1. wurtz-stannite Ag₂CdGeS₄, vanadium dopant on an Ag site, 1 of 8 replaced: r²SCAN+D3(BJ) (remark: doubtful: it includes the strain energy of another functional's geometry) substitutional energy 0.2 eV
2. skutterudite iridium triphosphide, Sn dopant on a P site (Sn_P), 1 of 24 replaced: HSE06 substitutional energy 2.4 eV
3. cesium nonachlorodibismuthate (Cs₃Bi₂Cl₉) (space group No. 150), Cd dopant on a Bi site (Cd_Bi), 1 of 4 replaced: PBEsol substitutional energy 1.5 eV
4. LiCa₃SbO₆ (space group No. 167), Zn dopant on a Ca site (Zn_Ca), 1 of 12 replaced: r²SCAN+D3(BJ)-ATM substitutional energy 4.4 eV